DFT results

With r2SCAN+rVV10, we obtain for polar orthorhombic ZrO₂ (space group 29) with cation-site B at 12.5% and compensating O vacancies on 3.12% of the O sublattice (zero pressure, one Zr₂₈B₄O₆₂ SQS) (remark: the polar phase is strongly distorted) a mean Bader charge of B of 2.42 e, a mean Bader charge of Zr of 2.69 e and a mean Bader charge of O of -1.37 e.
With PBE0-D3(BJ) on r2SCAN+rVV10 geometries, we obtain for the reaction Si-O + H2 → Si-H + H-O of one molecule with one Si-O bond in non-crystalline SiO₂ (attack at the Si of one SiO4 unit, 1.62 Å bond taken as typical, leaving O shared by 2 Si with a bridging angle of 139°) (remark: the same calculation in r2SCAN+rVV10 missed its lab check on reaction energies; a learned potential made the glass) a reaction energy (from the free gas and the empty glass, negative if favourable) of 1.40 eV.
Calculations on the reaction Ru(cyclo[C(CHCH3)CHCHCHCHCH])(chd)* → Ru(chd)* + cyclo[C(CHCH3)CHCHCHCHCH]* on Ru(10-11) (chd: 1,3-cyclohexadiene) with harmonic transition-state theory on RPBE//rev-vdW-DF2 (remark: no saddle, and the path may rise further) yield a log10 of the forward rate constant in s⁻¹ (200 °C) of 7.6, a log10 of the forward rate constant in s⁻¹ (300 °C) of 8.5, a log10 of the forward rate constant in s⁻¹ (400 °C) of 9.1 and a log10 of the backward rate constant in s⁻¹ (300 °C, per site at unit coverages) of 3.7.
Calculations on an O atom (bonded to 1 In and 2 Ga; 2.55 Å from the defect) at an O vacancy holding one H (charge -1; as H on metal; the missing O was bonded to 3 In and 1 Ga; nearest metals Ga at 1.7 Å, In at 1.8 Å, In at 2.5 Å, Ga at 3.6 Å and Ga at 3.7 Å) in amorphous In-Ga oxide (In:Ga = 1:1) with HSE06 on r2SCAN geometries (remark: such values missed their lab check; a learned potential made the glass; metals trap two of the electrons, and in HSE06 such forms are almost never as stable as charge +1) yield a quadrupole coupling C_Q of ¹⁷O of 4.71 MHz.
Calculations on oxygen vacancy near the a-HfO₂/a-InGaZnO₄ interface (a-HfO₂ side, 0.8 Å from interface 1, local coordination 1 Ga + 2 Hf + 1 Zn) with DFT-HSE06 (remark: one site in one model; one charge is only metastable; a nearby site is lower; a lower state of another sort isn't counted; includes a wider rearrangement of the stack; not converged with the cell's size; a lower structure may be missing; this method missed its lab check; includes rebonding) yield a vertical level above valence band of amorphous InGaZnO4 (charge +1 to +2) of 2.41 eV, a relaxation energy after the vertical transition (charge +1 to +2) of 2.14 eV and a mass-weighted displacement ΔQ between the charge states (+2/+1) of 20.1 amu^½ Å.
Calculations on a Si dangling bond (backed by three Si, a model of the Pb1 centre) near the interface of Si₄O₅N₂/Si(001) interface (1.0 Å into the Si from interface 2, total charge 0, reaction: among the atoms of Si-F + H2O, a step that breaks Si-F and Si-O and forms Si-O and Si-F) with RPBE (remark: one path at one site in one model; not checked against measurements) yield a reaction energy (final less initial state) of 0.83 eV.
Calculations on the reaction Ru(EtCp)2 → Ru(EtCp)* + EtCp* (Ru(EtCp)2 = bis(ethylcyclopentadienyl)ruthenium) on a-HfO₂ with an OH site density of 6.7 sites/nm² (1.19 nm² supercell, gas pressure 10 Pa) with transition-state theory on rev-vdW-DF2//r2SCAN+rVV10 (remark: this method missed its lab check on sticking probabilities; crowded by its periodic images; one patch of a glass that a learned potential made; the saddle may be that of another motion; with estimated vibrations) yield a log10 of the rate constant of the reaction from the adsorbed state in s⁻¹ (250 °C) of -19.6.
Calculations on NH3 adsorbed on bare NiO(100) (coverage 0.73 per nm², intact) with r2SCAN+rVV10 (remark: no Hubbard U) yield a deformation energy of the surface of 0.09 eV, a deformation energy of the adsorbate of 0.01 eV, an interaction energy of the deformed adsorbate and surface of -1.14 eV, a nonlocal dispersion term of the adsorption energy of -0.15 eV, a zero-point energy change on adsorption of 0.10 eV and a highest harmonic wavenumber of the adsorbate of 3576 cm-1.
Calculations on Niᵢ in zinc-blende gallium(III) arsenide (neutral charge state) with DFT-PBEsol yield a distance from Ni to As (the 3 nearest As) of 2.39 Å and a distance from Ni to Ga (the 3 nearest Ga) of 2.43 Å.
With harmonic transition-state theory on RPBE//rev-vdW-DF2, we obtain for CH₃N(C)CCHN(CH₂)CH₂ dissociation into CH₂N(CH₂)CHC and CH₃NC on the Ni-terminated (100) surface of δ-Ni₂Si (lattice axes b < a < c) a log10 of the forward rate constant in s⁻¹ (200 °C) of 4.5, a log10 of the forward rate constant in s⁻¹ (300 °C) of 6.1, a log10 of the forward rate constant in s⁻¹ (400 °C) of 7.3 and a log10 of the backward rate constant in s⁻¹ (300 °C, per site at unit coverages) of 1.1.
With B2GP-PLYP-D3(BJ)//ωB97X-D3(BJ), we obtain for the gas-phase ion-pair formation e⁻ + Ge(hmds) → Ge⁻ + hmds⁺ (rearranged) + e⁻ (hmds: bis(trimethylsilyl)amido) (remark: not checked against measurements) a thermochemical threshold energy at 0 K of 8.31 eV.
With DFT (LDA), we obtain for polar orthorhombic (Pca21) Hf0.5Zr0.5O2 with Ga on 12.5% of the cation sites and compensating vacancies on 3.12% of the O sites ((111) film at 0% biaxial strain, one quasi-random Hf14Zr14Ga4O62 cell) (remark: not checked against measurements) a lattice constant a of 5.186 Å, a lattice constant b of 4.962 Å and a lattice constant c of 5.035 Å.
With r2SCAN+rVV10, we obtain for ZrO₂, tetragonal, S.G. P42/nmc, 3.12% of cation sites occupied by Ge (zero pressure, one Zr₃₁GeO₆₄ SQS) (remark: this method missed its lab check) a mean static permittivity (at fixed strain) of 42.0, a lowest principal static permittivity (at fixed strain) of 19.1, a middle principal static permittivity (at fixed strain) of 53.1 and a highest principal static permittivity (at fixed strain) of 53.8.
With HSE06 ΔSCF on r2SCAN+rVV10 geometries, we obtain for a Si atom (in C3H9Si; bonded to 3 C, and to O of the surface) of reacted SiMe3Cl (split into C3H9Si (on O) and Cl (with no bond to the surface)) on OH/H-terminated Ge(100)-(2×1) (one of each per dimer, all OH on the same side of the dimer row) (0.78 nm⁻² coverage) (remark: not checked against measurements; other products may be lower) a core-level Si 2p3/2 binding-energy shift (relative to Si bonded to 3 C and Cl in gaseous SiMe3Cl) of -1.04 eV.
Calculations on the aqueous conversion of [Cu(C3H6NO3)(H2O)2] (distorted seesaw, singlet, ligand bound by 1 alcohol OH and 1 amine N, protonated at coordinated alcohol O) to [Cu(C3H6NO3)(H2O)3] (tetrahedral, singlet, ligand bound by 1 amine N, protonated at alcohol O) (balanced by liquid water; ligand, in any protonation state: L-serinate) with PBE0-D3(BJ)/SMD//B3LYP-D4 with no outer waters (remark: not checked against measurements; a structure keeps a stray imaginary mode) yield a standard Gibbs energy change at 25 °C of 14.5 kJ/mol.
With DFT-r2SCAN, we obtain for a Zn atom (neighbours O at 1.85, 1.89 and 1.94 Å; nearest metal Zn at 2.93 Å; 2.16 Å from the defect) at an O vacancy (charge +2; the missing O was bonded to 1 In and 3 Zn; nearest metals Zn at 2.0 Å, Zn at 2.2 Å, Zn at 2.5 Å, In at 2.6 Å and Zn at 3.4 Å) in amorphous In-Zn-O with In:Zn = 1:1 (remark: such values missed their lab check; a learned potential made the glass) a quadrupole coupling C_Q of ⁶⁷Zn of 52.4 MHz and a field-gradient asymmetry η of 0.31.
Calculations on the reaction RuO4 → RuO3* + O* at a full inhibitor layer of butanethiol (bound by BuSH → C4H9S* + ½ H2; 5.6 per nm²) on bare TiN(100) (1.78 nm² cell) with r2SCAN+rVV10 (remark: not checked against measurements; a surface atom is drawn up, over an unknown barrier; from a constrained structure, not a true saddle; other bonds change too; the inhibitors move aside, over an unknown barrier; the reference layer relaxed to a lower form; the top may be a constrained point on the way into the layer) yield a transition-state energy (relative to the separated reactants) of 0.72 eV and a shift of the transition-state energy by the inhibitor (inhibited less uninhibited surface, each at its best site) of 7.71 eV.
With PBEsol on HSE06 geometries, we obtain for a Si dangling bond (backed by three Si) (charge +1; 0.8 Å into the Si from the Si/SiO2 interface at the channel's lower face; nearest its centre are Si at 0.0 Å, Si at 2.3 Å and Si at 2.3 Å) in a stack of HfO₂/nitrided SiO₂ bilayer on a (001)-oriented silicon substrate (remark: atoms' shifts narrowly missed their lab check; one small model of the interface) an initial-state Si 2p binding-energy shift caused by the defect (one atom 0.0 Å from the defect's centre) of 1.03 eV, an initial-state Si 2p binding-energy shift caused by the defect (mean over 2 atoms 2.3 Å from the defect's centre) of 0.34 eV, an initial-state Si 2p binding-energy shift caused by the defect (one atom 2.4 Å from the defect's centre) of 0.39 eV, an initial-state Si 2p binding-energy shift caused by the defect (one atom 3.0 Å from the defect's centre) of 0.39 eV, an initial-state Si 2p binding-energy shift caused by the defect (one atom 3.3 Å from the defect's centre) of 0.23 eV and an initial-state O 1s binding-energy shift caused by the defect (one atom 3.5 Å from the defect's centre, the lower in value of 2 sorts there) of 0.05 eV.
Calculations on oxygen vacancy near the a-SiO₂/a-InGaZnO₄ interface (2-coordinated site (all Si) in amorphous SiO₂, 3.2 Å away from interface 1) with DFT-HSE06 (remark: one site in one model; shallow levels aren't counted; includes a wider rearrangement of the stack) yield a stable charge across the gap of amorphous InGaZnO4 of 2 e.
Calculations on the gas-phase dissociative ionization e⁻ + GeH3(OSiMe3) → GeH2(OSiMe3)⁺ + H + 2 e⁻ with ωB97M-V//ωB97X-D3(BJ) (remark: not checked against measurements) yield a thermochemical threshold energy at 0 K of 10.48 eV.
With optB88-vdW//rev-vdW-DF2, we obtain for CH₃OH(a) → CH₂OH(a) + H(a) on the Mo(110) surface with a preadsorbed fluorine density of 7.1 atoms/nm² (A = 1.12 nm²) (remark: the same calculation in rev-vdW-DF2 missed its lab check on clean surfaces' barriers; the barrier may be too high, as the path starts above the reactants' lowest state; the layer rearranges into a higher form than its reference, and a lower one may exist) an activation barrier from the adsorbed reactant of 1.13 eV and an energy of the transition state less that on the clean surface, both relative to the gas of 0.25 eV.
With HSE06 + transition-state theory with r2SCAN prefactors, we obtain for oxygen vacancy in amorphous InGaZnO₄ (cooling rate 3 K/ps) (sample #1, 168 atoms) (remark: a learned potential made the glass; not checked against measurements; the highest saddle's energy is only estimated) a log10 of the defect's diffusivity in cm²/s (at 100 °C, Fermi level at the conduction band minimum, with trapping at charge 0) of -21.7, a log10 of the defect's diffusivity in cm²/s (at 200 °C, Fermi level at the conduction band minimum, with trapping at charge 0) of -17.2, a log10 of the defect's diffusivity in cm²/s (at 300 °C, Fermi level at the conduction band minimum, with trapping at charge 0) of -14.2 and a log10 of the defect's diffusivity in cm²/s (at 400 °C, Fermi level at the conduction band minimum, with trapping at charge 0) of -12.2.
Calculations on the etch step (*Si)SiCl3 → *SiCl + SiCl2(g) (SiCl2 leaving; once the site has reacted with 2 Cl2; Ge in place of one of the site's Si neighbours) on Si(100)-(2×1) surface with every surface dimer terminated by one Cl per atom (cell area 1.18 nm²) with r2SCAN+rVV10 (remark: this method missed its lab check on desorption; includes the strain of a crowded layer) yield a reaction energy (to the separated products) of 0.93 eV and a desorption energy of the gaseous product of 0.24 eV.
With DFT-r2SCAN, we obtain for Li migration by the vacancy mechanism in CuAl2 (I4/mcm) (on Al's site, paired with a vacancy of Al) a Bader charge of Li (in the lowest state) of 0.87 e, a magnetic moment of Li (in the lowest state) of 0.0 μB, a relaxation volume (in the lowest state) of -4.3 Å³, a shortest Li-Cu distance (in the lowest state) of 2.79 Å and a shortest Li-Al distance (in the lowest state) of 2.89 Å.
Calculations on an N vacancy in a stack of orthorhombic Hf0.5Zr0.5O2 between TiN(111) electrodes with 5.6 more O per nm² (3.5 Å inside the electrode from interface 1, at a site bonded to 6 Ti, 6.3×10¹³ per cm²) with DFT-r2SCAN (remark: one site in one model) yield a shortest distance across the vacancy, Ti-Ti of 3.10 Å.
With ωB97M-V//ωB97X-D3(BJ), we obtain for the gas-phase dissociative ionization e⁻ + MoCp2Me → MoCp2 + CH3⁺ + 2 e⁻ (remark: not checked against measurements) a thermochemical threshold energy at 0 K of 11.53 eV.
Calculations on the gas-phase dissociation GaFCl → GaCl + F with CCSD(T)//ωB97X-D3(BJ) (remark: not checked against measurements) yield a bond dissociation energy at 0 K of 3.07 eV.
With RPBE//r2SCAN+rVV10, we obtain for the removal of one surface atom as AlF(g) on Al(100) surface carrying 3.1 adsorbed fluorine atoms per nm², with no termination before adsorption (cell area 1.27 nm²) (remark: not checked against measurements; a rebuilt layer, which a real surface needn't reach; an upper bound) a removal energy (at the easiest site found, with any ligands taken from the surface) of 1.73 eV.
With rev-vdW-DF2, we obtain for an ordered monolayer of the phosphonic acid C4H11O3P (R-PO(OH)2 → RPO3* + H2, R = butyl) on bare Co(0001) (3.17 molecules per nm², 1 per cell) (remark: not checked against measurements) a reaction energy per molecule (from the uncoated surface and the gas, negative if favourable) of -1.60 eV, a reaction energy per area (from the uncoated surface and the gas, negative if favourable) of -5.1 eV/nm² and a work function of the uncoated surface of 5.23 eV.
Calculations on the reactant complex of the gas-phase reaction Hf(N(CH3)2)3Cp + HOSiH2OSiH2OH → Hf(OSiH2OSiH2OH)(N(CH3)2)2Cp + HN(CH3)2 (singlet; second reactant: a molecular model of a pair of neighbouring silanols; surface modeled: silica) with PBE0-D3(BJ)//ωB97X-D3(BJ) (remark: not checked against measurements) yield an enthalpy at 298 K relative to the separated reactants of -61.3 kJ/mol.
Calculations on interstitial Ru in wurtzite InN (P63mc) with DFT-HSE06 (remark: a lower state may be missing; a further charge may be stable; this method missed its lab check) yield a highest stable charge of 3 e and a lowest stable charge of 0.00 e.
With rev-vdW-DF2, we obtain for the reaction CHNH2* → CNH2* + H* on Si-terminated ZrSi2(021) (axes c < a < b) (remark: this method missed its lab check) an activation barrier from the adsorbed reactant of 0.96 eV.